Q: What does r2SCAN+rVV10//rev-vdW-DF2 give for dissociation of adsorbed SiFI2 into SiI2* and F* on Si-terminated C54 TiSi2(111) (remark: not checked against measurements)?
A: The reaction energy (each species adsorbed separately) is 0.30 eV.